Calculated properties

We ran r²SCAN+rVV10 on the (10-13) surface of BiSiTe3 [P-31m] (ending in Te over Te, half a plane of Si2Te2, Bi, Te and Te) and found that its direction-averaged surface stress (tensile positive) is 0.2 N/m.
We ran r²SCAN on a (001)-oriented surface of orthorhombic Ti₃Sn (Ti₃Sn termination above Ti₃Sn) and found that its surface energy γ is 1.63 J m⁻².